Computed values

Task: estimate the r2SCAN ΔSCF on r2SCAN+rVV10 geometries result for an N atom (bonded to 2 C and Zr, and to Si of the surface) of intact adsorbed Zr(NEtMe)4 on dried amorphous SiO2, with strained, exposed Si and 1.4 free OH per nm² (coverage 0.69 per nm²) (remark: not checked against measurements; one small patch, and a learned potential made the glass; the surface is metastable, as it has a lower form; at best metastable, as a reacted form is lower).
Answer: core-level N 1s binding-energy shift (relative to N bonded to 2 C and Zr in gaseous Zr(NEtMe)4) 1.82 eV, initial-state part of the N 1s shift (relative to N bonded to 2 C and Zr in gaseous Zr(NEtMe)4) 2.21 eV and final-state (screening) part of the N 1s shift (relative to N bonded to 2 C and Zr in gaseous Zr(NEtMe)4) -0.39 eV

Q: What does HSE06 ΔSCF give for an N atom (bonded to 4 Ga at 1.95 to 2.08 Å; 3.0 Å from the defect's centre; 6.2 Å into the GaN from the interface at the N face (000-1) of GaN) at an N vacancy (charge -1; 6.2 Å into the GaN from the interface at the N face (000-1) of GaN) in a stack of commensurately strained Al0.25Ga0.75N on (0001) GaN (remark: atoms' shifts narrowly missed their lab check; one small model of the interface; the alloy is an ordered stand-in)?
A: The core-level N 1s binding-energy shift (relative to the same atom without the defect) is -0.42 eV.

Q: What does r2SCAN ΔSCF on r2SCAN+rVV10 geometries give for an N atom (bonded to 2 H and N; donating an H bond to O) of intact adsorbed N2H4 on hydroxylated monoclinic ZrO2(-111), with 4.5 bridging OH per nm² (coverage 0.75 per nm²) (remark: not checked against measurements)?
A: The core-level N 1s binding-energy shift (relative to N bonded to 2 H and N in gaseous N2H4) is -0.99 eV, the initial-state part of the N 1s shift (relative to N bonded to 2 H and N in gaseous N2H4) is 0.65 eV and the final-state (screening) part of the N 1s shift (relative to N bonded to 2 H and N in gaseous N2H4) is -1.64 eV.

Task: estimate the PBEsol ΔSCF on r2SCAN+rVV10 geometries result for an N atom (in a molecule with no bond to the surface; bonded to N and C) of intact adsorbed benzotriazole on β-Si3N4(0001) with 6.0 NH2 and 6.0 NH per nm² (coverage 0.67 per nm²) (remark: not checked against measurements; less sure, as electrons probably drifted into a level that the hole pulls down).
Answer: core-level N 1s binding-energy shift (relative to N bonded to N and C in gaseous benzotriazole) -1.71 eV

Q: What does HSE06 ΔSCF on r2SCAN+rVV10 geometries give for an N atom (bonded to 2 C and Hf, and to Hf of the surface) of intact adsorbed Hf(NEtMe)4 on hydroxyl-terminated monoclinic HfO2 (-111) (terminal OH: 2.3 nm⁻², bridging OH: 2.3 nm⁻², H2O: 2.3 nm⁻²) (coverage = 0.76/nm2) (remark: not checked against measurements; at best metastable, as a reacted form is lower; a bond of the surface opens)?
A: The core-level N 1s binding-energy shift (relative to N bonded to 2 C and Hf in gaseous Hf(NEtMe)4) is -0.01 eV.

Q: What does HSE06 ΔSCF give for an N atom (bonded to 3 Si at 1.70 to 1.86 Å; 1.9 Å from the defect's centre; 3.6 Å into the amorphous Si3N4 from the interface at the N face (000-1) of Al0.25Ga0.75N) at a Si dangling bond (backed by three N) (charge -1; 5.2 Å into the amorphous Si3N4 from the interface at the N face (000-1) of Al0.25Ga0.75N) in a stack of Si3N4 on the polar faces of Al0.25Ga0.75N (remark: atoms' shifts narrowly missed their lab check; one small model of the interface)?
A: The core-level N 1s binding-energy shift (relative to the same atom without the defect) is -1.37 eV.